formula; case; functional; remark; shortest Si–Ni bond length [Å]; longest Si-Ni bond distance [Å]; Si–O bond length to the adsorbate [Å]
bare, unpassivated NiSi(010) (space group No. 62, Pnma setting, b shortest); "surface Si atom (bonded to 4 Ni, and to O of the adsorbate; 0.1 Å above the adsorbate-free surface's top heavy atom) beside adsorbed atomic O, surface coverage 0.89 nm⁻²"; r2SCAN+rVV10; "the thin slab distorts; the surface is metastable, as it has a lower form; a bond of the surface opens"; 2.28; 2.38; 1.71